Simulation summary

Formula	System	Theory	Remark	Result
wurtzite Al0.67Sc0.33N alloyed with Zn and Ti at 2.08% and 2.08% of the cation sites, respectively	stress-free, one quasi-random Al30Sc16TiZnN48 cell, single domain	r2SCAN	the same calculation in r2SCAN+rVV10 missed its lab check	piezoelectric strain coefficient d33 22.7 pm/V; piezoelectric strain coefficient d31 -8.0 pm/V; piezoelectric strain coefficient d15 -2.2 pm/V; effective thin-film piezoelectric constant d33,f, clamped in plane, along c 12.40 pm/V
low-density amorphous InGaZnO4 (5.24 g/cm³)	Ga atom (neighbours O at 1.84, 1.88 and 1.88 Å; H at 1.63 Å; nearest metal In at 3.01 Å; 1.62 Å from the defect) at an O vacancy holding two H (charge +2; as one H on metal and a hydroxyl; the missing O was bonded to 1 In, 1 Ga and 1 Zn; nearest metals Ga at 1.6 Å, Zn at 2.0 Å, Zn at 3.0 Å, In at 3.0 Å and In at 3.6 Å)	r2SCAN	not checked against measurements; a learned potential made the glass; without the cell's charged background, about 0.2 eV higher per unit of positive charge; with the core hole its sign may differ	initial-state Ga 1s core-level binding energy shift relative to the Ga average in the defect-free film 0.52 eV; defect-induced initial-state shift in the Ga 1s binding energy of the same atom 0.76 eV
surface reaction Ti(CH3)Br3(a) → TiBr3(a) + CH3(a) over Al-terminated TiAl(110) (γ phase)	-	RPBE//rev-vdW-DF2	-	activation energy from the adsorbed reactant 0.58 eV
isolated neutral Li–Ga atom pair	lowest electronic state found, relative to the separate atoms	scalar-relativistic ωB97M-V	not checked against measurements	pair interaction energy at an interatomic distance of 0.7 Å 75.96 eV; pair interaction energy at an interatomic distance of 0.8 Å 46.79 eV; pair interaction energy at an interatomic distance of 0.9 Å 30.00 eV; pair interaction energy at an interatomic distance of 1 Å 19.99 eV; pair interaction energy at an interatomic distance of 1.1 Å 13.73 eV; pair interaction energy at an interatomic distance of 1.2 Å 9.601 eV
5-layer stack of BN in Ab Bc Ab Ca Ac stacking	sites lettered from the bottom, anions in capitals	rev-vdW-DF2	not checked against measurements	interlayer spacing between layers 1 and 2 from the bottom (nearest atomic planes) 3.272 Å; interlayer spacing between layers 2 and 3 from the bottom (nearest atomic planes) 3.261 Å; interlayer spacing between layers 3 and 4 from the bottom (nearest atomic planes) 3.259 Å; interlayer spacing between layers 4 and 5 from the bottom (nearest atomic planes) 3.285 Å
Cu(100), with half a layer of Cl in fourfold hollows (c(2×2))	reaction SiMe3(NMe2) → C5H14NSi* + H* (by C-H scission, with the H going to the surface's Cl; SiMe3(NMe2) = (dimethylamino)trimethylsilane), 1.01 nm² cell, gas at 10 Pa	transition-state theory on r²SCAN+rVV10	this method missed its lab check on sticking probabilities; a by-product's leaving isn't counted; the product can fall back, so it assumes a further step that takes 1 s; with estimated vibrations	log10 of net reaction events per site per second at 150 °C, disregarding competing reactions -25.2; log10 of net reaction events per site per second at 250 °C, disregarding competing reactions -23.0; log10 of net reaction events per site per second at 350 °C, disregarding competing reactions -21.5; log10 of net reaction events per site per second at 450 °C, disregarding competing reactions -20.4
fcc iridium (111) junction containing 3.5 nitrogen atoms per square nanometre at the interface	listed from the bottom up, close-packed rows parallel, the two leads aligned	RPBE	the same calculation in r2SCAN missed its lab check; an idealized interface	work of separation for the easiest cleavage plane 2.62 J m-2
fluorinated β-Ga2O3(010), with 11.6 F per nm²	ligand transfer F* + HCOOH → HCOO* + HF, which hands HCOO to a top Ga atom (originally bonded to 3 F and 2 O), 1.37 nm² cell	RPBE//r²SCAN+rVV10	r2SCAN+rVV10 missed its lab check on barriers; a lower path may exist; the barrier may be largely the molecule's release from another site; the saddle may be that of another motion; the surface is metastable, as it has a lower form	energy barrier from the adsorbed state 0.99 eV; energy of the TS referenced to the separated reactants 0.35 eV; activation energy of the reverse reaction, measured from the adsorbed products 0.83 eV
gas-phase reaction Zr(NMe2)(OMe)3 → ZrH(OMe)3 + MeN=CH2	-	ωB97M(2)//PBE0-D3(BJ)	not checked against measurements; the saddle lies below the separated products	single-step barrier height in enthalpy at 298 K 171.5 kJ mol⁻¹
reaction cyclo[C(C)CCC(CC)CHCH]* → cyclo[C(C)CCC(C)CHCH]* + C* on Ru(10-15)	-	rev-vdW-DF2	this method missed its lab check	activation energy from the adsorbed reactant 1.59 eV
acetylacetone (enol) adsorbed on α-cristobalite SiO2(101) with 4.9 F per nm²	coverage 0.61 per nm², intact	r²SCAN+rVV10	-	shortest adsorbate-surface O(ads)···Si(surf) contact (non-bonded) 3.27 Å
reaction NH* + O* → OH* + N* on Ni(111)	-	harmonic transition-state theory on RPBE//rev-vdW-DF2	-	log10 k_fwd (s⁻¹ per site, unit coverages) at 200 °C -2.6; log10 k_fwd (s⁻¹ per site, unit coverages) at 300 °C 0.2; log10 k_fwd (s⁻¹ per site, unit coverages) at 400 °C 2.1; log10(k_rev/s⁻¹) at 300 °C, per site at unit coverages 4.4
isolated neutral Ru–Xe atom pair	lowest electronic state found, head-on collision, by centre-of-mass energy	scalar-relativistic ωB97M-V	not checked against measurements	minimum internuclear distance at a collision energy of 1 eV 2.251 Å; minimum internuclear distance at a collision energy of 3 eV 2.047 Å; minimum internuclear distance at a collision energy of 10 eV 1.789 Å; minimum internuclear distance at a collision energy of 30 eV 1.530 Å; minimum internuclear distance at a collision energy of 100 eV 1.240 Å; minimum internuclear distance at a collision energy of 300 eV 0.979 Å
AlN(0001) with NH3 adsorbed on a quarter of the first-layer Al atoms and NH2 on all the others	Al atom (bonded to 3 C, and to N of the surface) of intact adsorbed AlMe3, coverage 1.00 per nm²	r²SCAN ΔSCF on r²SCAN+rVV10 geometries	its lab check passed, but had no case like this; the slab has an unscreened polarization field; the slab's own field lowers the top's lines by roughly 0.55 eV against the substrate's	Al 2p3/2 binding energy shift relative to the substrate peak -1.15 eV; Al 2p3/2 XPS shift due to initial-state effects, measured from the substrate's own peak -1.58 eV
gas-phase reaction Mo(CO)5(PH3) → Mo(CO)4(PH3) + CO	-	r²SCAN-D4//PBE0-D3(BJ)	this method missed its lab check	bond-breaking enthalpy at 298 K 173.5 kJ mol⁻¹
the gas-phase reaction [CuF]2 → 2 CuF	-	a collision-limit estimate on PBE0-D3(BJ)	not checked against measurements	upper-limit estimate of log10(k_∞ / s⁻¹) at T = 200 °C -3.3; upper-limit estimate of log10(k_∞ / s⁻¹) at T = 300 °C 0.0; upper-limit estimate of log10(k_∞ / s⁻¹) at T = 400 °C 2.4